First-principles data

Q: What does PBEsol give for CdSr2O3 (space group C2/m)?
A: The E_f is -2.22 eV per atom.

Q: What does PBEsol give for Cd3Lu4Ga (space group P4/mmm, No. 123)?
A: The E_f is -0.37 eV per atom.

Q: What does LDA give for UCoGa5 (space group P4/mmm, No. 123)?
A: The E_f is -0.33 eV per atom.

Q: What does PBEsol give for Mg2Hg4SSe5 (space group P3m1, No. 156)?
A: The E_f is -0.53 eV per atom.